With r²SCAN+D3(BJ), we obtain for the (100) surface of CaZn2AlSi in Imm2 (12.0 Å film) a density of states within about 0.2 eV of the Fermi level of 0.332 states/eV per atom.

Calculations on the (100) surface plane of orthorhombic AlNd₂Ni₂ in Immm, #71 (film thickness 4.1 Å) with DFT (PBEsol) (remark: doubtful) yield a density of states within about 0.2 eV of the Fermi level of 3.556 states/eV per atom and a spin polarisation near the Fermi level of 79.54 %.

Calculations on monoclinic CuTa₅ in C2/m, #12 with r2SCAN meta-GGA yield a density of states within about 0.2 eV of the Fermi level of 0.793 states/eV per atom.

Calculations on the (0001) surface plane of trigonal Mn₂Ni₉Pt in P3̄m1, #164 (film thickness 6.1 Å) with r2SCAN meta-GGA yield a density of states within about 0.2 eV of the Fermi level of 1.028 states/eV per atom, a spin polarisation near the Fermi level of -58.92 % and a largest spin moment on one atom of 3.962 μB.

With HSE06 hybrid DFT, we obtain for the (010) surface plane of monoclinic Ge₃Mo₂Si in Cm, #8 (film thickness 4.9 Å) a density of states within about 0.2 eV of the Fermi level of 0.350 states/eV per atom.

With r2SCAN meta-GGA, we obtain for the (110) surface plane of cubic AlNiPdRh in F4̄3m, #216 (film thickness 8.4 Å) a density of states within about 0.2 eV of the Fermi level of 0.685 states/eV per atom, a spin polarisation near the Fermi level of -66.66 % and a largest spin moment on one atom of 0.939 μB.

With DFT (PBEsol), we obtain for the (110) surface plane of L10 CoNi (film thickness 8.6 Å) a density of states within about 0.2 eV of the Fermi level of 1.320 states/eV per atom, a spin polarisation near the Fermi level of -76.20 % and a largest spin moment on one atom of 1.945 μB.

Calculations on ScZn2 in P6/mmm with TASK yield a density of states within about 0.2 eV of the Fermi level of 0.471 states/eV per atom and a mean Fermi velocity of 6.076 10⁵ m/s.